[PBEsol] C2 Si1 Ti1 (space group P63mc), uniaxial [1-100] strain of -4.5%: average electron effective mass = 0.39 mₑ
[PBE] InAlN2 (space group Pna21): average electron effective mass = 0.18 mₑ
[rev-vdW-DF2] S7 Se1 W4 (space group P3m1), uniaxial [11-20] strain of -3% (remark: doubtful): average electron effective mass = 0.55 mₑ
[revTPSS] H2Mg2SiO5 (space group Imm2): average electron effective mass = 0.46 mₑ
[PW91] C1 O6 Si2 (space group C222): average electron effective mass = 0.55 mₑ
[PBEsol] Cl6 Cs1 K1 Sn2 (space group P4/mmm): average electron effective mass = 0.13 mₑ
[LDA] Pb3ZrSn2O9 (space group Cmmm) (remark: doubtful): average electron effective mass = 0.31 mₑ
[PBEsol] In2GaP3 (space group I-4m2): average electron effective mass = 0.07 mₑ
[GFN1-xTB (tight binding)] SnSi5C6 (space group P3m1): average electron effective mass = 0.84 mₑ
[r2SCAN+D3(BJ)] Al1 In2 O6 Sc1 (space group Cm): average electron effective mass = 0.34 mₑ
[SCC-DFTB (tight binding)] BC8 carbon, (110) in-plane biaxial strain of -1.2%: average electron effective mass = 0.54 mₑ [expt.: unstrained C (diamond, Fd-3m): electron mass = 0.386 m_e (single crystal, conductivity, time-resolved cyclotron resonance)]
[LDA] germanium(II) fluoride (space group P212121): average electron effective mass = 1.10 mₑ